Calculated properties

Task: estimate the WC result for Sn2Zn2S3Se [#8].
Answer: electron effective mass 0.62 m_e